Computed values

CoLa2SiGe [Cm] | BEEF-vdW (remark: doubtful: it includes the strain energy of another functional's geometry) | mixing enthalpy with respect to C2/m La2CoGe2 and C2/m La2CoSi2 2.391 meV per atom